Computed values

aluminum nitride (AlN) [R3m, No. 160] by LAK (remark: doubtful: it includes the strain energy of another functional's geometry) -> ΔE relative to the WZ phase 15.33 meV atom⁻¹
zinc-blende gallium nitride [F-43m, No. 216] by vdW-DF3-opt2 -> ΔE relative to the WZ phase 3.19 meV atom⁻¹
beryllium sulfide (BeS) [P6<sub>3</sub>/mmc, No. 194] by optB86b-vdW -> ΔE relative to the WZ phase 487.1 meV atom⁻¹